Computed values

According to r2SCAN+rVV10, GdAuSb [P6_3/mmc, hexagonal] has a bulk modulus B0 of 82 GPa.
At the r²SCAN level, Y3O3BrCl2 [Pmmn, orthorhombic] shows a bulk modulus B0 of 34 GPa.